Q: What does HSE06 give for In4GaP4Bi (R3m)?
A: The calculated band gap is 0.00 eV.

Task: estimate the rVV10 result for C8H2I4O4 (C2/m, no. 12).
Answer: density 3.097 g/cm³, mean distance to the nearest neighbour 1.442 Å, lattice constant a 8.967 Å, lattice constant b 10.84 Å, lattice constant c 7.934 Å and β of the conventional cell 111.4 °

Q: What does r²SCAN give for MgCdZn2O4 (Pmm2, no. 25)?
A: The mean electron effective mass is 0.22 m_e.

Task: estimate the WC result for tungsten (Fd-3m, no. 227) (+2.25% (001) biaxial strain, out-of-plane dimension fixed).
Answer: density of states within about 0.2 eV of the Fermi level 1.450 states/eV per atom

Task: estimate the r²SCAN result for Pd2NiSi2 (P3m1).
Answer: density of states within about 0.2 eV of the Fermi level 0.610 states/eV per atom

Task: estimate the PBEsol result for LaGaB2O6 (R-3, no. 148) (at the lattice parameters of YGaB2O6).
Answer: calculated smallest direct gap 5.191 eV

Task: estimate the GFN1-xTB (tight binding) result for Ga2Al2NP3 (P3m1).
Answer: volume 19.7 Å³/atom

Task: estimate the r²SCAN result for ordered RuSi0.75Ge0.25 (R3, no. 146) (+2.4% strain applied along the [1-100] axis).
Answer: volume 13.5 Å³/atom

Task: estimate the PBEsol result for a sheet of Ge2SeTe (-1.5% uniaxial strain along a shortest lattice vector).
Answer: mean electron effective mass 0.12 m_e

Q: What does PBEsol give for Rh2Co2PtAl5 (C2/m)?
A: The volume is 12.7 Å³/atom.

Task: estimate the SOGGA result for C16H48Ge4Al2P2 (P-1, no. 2) (remark: doubtful).
Answer: mean electron effective mass 4.13 m_e

Q: What does optB86b-vdW give for cubic SrNbO3 (pressure: 5 GPa)?
A: The density of states within about 0.2 eV of the Fermi level is 0.241 states/eV per atom.

Q: What does TASK give for rock-salt hafnium nitride (Fm-3m, no. 225)?
A: The density of states within about 0.2 eV of the Fermi level is 0.283 states/eV per atom and the mean Fermi velocity is 11.56 10⁵ m/s.

Task: estimate the LDA result for YLuAl2O6 (P-3m1, no. 164).
Answer: hole mass (harmonic mean over directions) 1.202 m_e

Task: estimate the PBEsol result for ZrCo3Ge4 (Pm, no. 6).
Answer: density of states within about 0.2 eV of the Fermi level 0.637 states/eV per atom

Q: What does HSE06 give for Mg5PbSSe5 (R3, no. 146)?
A: The formation energy is -1.23 eV/atom.

Task: estimate the WC result for Co2NiAl (Fm-3m).
Answer: net magnetic moment 0.58 μB/atom

Q: What does HSE06 give for AgRa2ReO6 (Fm-3m, no. 225)?
A: The calculated band gap is 2.36 eV.

Q: What does HSE06 give for SrCa4MgS6 (C2/m, no. 12)?
A: The volume is 23.0 Å³/atom.

Q: What does r²SCAN give for V2Pt3 (Immm, no. 71)?
A: The volume is 14.3 Å³/atom.

Task: estimate the HSE06 result for InGa3Al4As8 (R3m, no. 160).
Answer: calculated smallest direct gap 1.443 eV

Task: estimate the LDA result for ZrTiV2Pd12 (I4/mmm, no. 139).
Answer: density of states within about 0.4 eV of the Fermi level 0.747 states/eV per atom and largest spin moment on one atom 1.270 μB

Q: What does PET-OMat-S (machine-learned potential) give for TaCr4Al3 (P4/mmm, no. 123)?
A: The formation energy is -0.02 eV/atom.

Task: estimate the PBEsol result for FeCoB2 (Amm2, no. 38).
Answer: density of states within about 0.2 eV of the Fermi level 0.683 states/eV per atom, mean Fermi velocity 1.980 10⁵ m/s, spin polarisation near the Fermi level -30.07 % and largest spin moment on one atom 0.854 μB